{"formula": "gas-phase reaction ZrCl(NH2)3 → Zr(NH2)3 + Cl", "xc": "PBE0-D3(BJ)", "d(Zr-Cl) to the leaving ligand in the reactant [angstrom]": 2.391, "summed Wiberg-Mayer bond order to the departing ligand": 0.86, "inverse compliance constant of the breaking bond [N/m]": 196, "Bader fragment charge of the leaving ligand before dissociation [e]": -0.71, "D_e to unrelaxed fragments [kJ mol⁻¹]": 540}
{"formula": "the gas-phase reaction ZrCl2(NH2)2 → ZrCl(NH2)2 + Cl", "xc": "PBE0-D3(BJ)", "d(Zr-Cl) to the leaving ligand in the reactant [angstrom]": 2.363, "summed Wiberg-Mayer bond order to the departing ligand": 0.94, "inverse compliance constant of the breaking bond [N/m]": 214, "Bader fragment charge of the leaving ligand before dissociation [e]": -0.67, "D_e to unrelaxed fragments [kJ mol⁻¹]": 525}